DFT results

GGA-PBEsol run on KHgN3O6 [#146] (remark: without LO-TO splitting) finished: maximum zone-center phonon frequency (no LO-TO splitting) = 1375 1/cm